Calculated properties

Crystal	Symmetry	Functional	Volume [Å³/atom]
Ti4BiSb (titanium bismuth antimonide)	Cmmm	r²SCAN	19
intermetallic Y2Pt3GaSn4	P-4m2	r²SCAN	22